Computed values

Q: What does r²SCAN+D3(BJ) give for BeSnP2 in I-42d?
A: The elastic stiffness coefficient c33 is 135.5 GPa, the elastic stiffness coefficient c44 is 68.96 GPa, the isotropic Poisson ratio (VRH) is 0.220, the polycrystalline P-wave velocity is 6.234 km s⁻¹, the transverse elastic wave velocity in the polycrystal is 3.735 km s⁻¹ and the θD from the mean sound velocity is 456.6 K.